Formula & Space group & System & Functional & Specific surface energy [J m-2] \\
\hline
NbCl4 (niobium tetrachloride) & C2/m & (110) facet & r²SCAN+rVV10 & 0.28 \\